Compound & Space group & System & Method & Remark & Result \\
\hline
SnSiO4 & Cmmm & - & DFT-PBEsol & - & average volume per atom 10.0 Å^3/atom \\
In$_2$GaBN$_4$ & Cm, No. 8 & at 2 GPa & DFT-PBE & - & lattice constant a 11.90 Å; b 3.288 Å; lattice constant c 5.545 Å; ρ 6.243 g/cm³; average distance from each atom to its closest neighbor 1.804 Å; shortest N nearest-neighbour distance 1.503 Å \\
HfPbO$_2$S & P4/mmm, No. 123 & at 12 GPa & DFT-HSE06 & - & calculated minimum direct band gap 1.712 eV \\
SnSeTe & P3m1 & +1% biaxial strain in the (0001) plane & PBE+D3(BJ) & - & lattice constant a 4.161 Å; lattice constant c 5.423 Å; ρ 6.643 g/cm³; average distance from each atom to its closest neighbor 2.904 Å; shortest Te nearest-neighbour distance 2.978 Å; first-shell Te bond distance (max.) 3.190 Å \\
Al$_2$YLaO$_6$ & R32, No. 155 & - & MACE-MPA-0+D3(BJ) (machine-learned potential) & - & minimum optical phonon frequency ω$_{min}$ at the Γ point (imaginary modes negative) -69.01 1/cm \\
CoNi2Ge6 & Immm & on the lattice of CoNi2Si6 & rSCAN & - & electronic density of states near the Fermi level (within about 0.2 eV) 0.201 states/eV per atom \\
Al$_{15}$HfEu$_4$ & R$\bar{3}$m, No. 166 & - & PBE+U & - & net magnetization 0.00 μB per atom \\
TiCrCN & P4/mmm, No. 123 & - & PET-OMat-S (machine-learned potential) & not the ground state & E$_f$ -0.68 eV/atom \\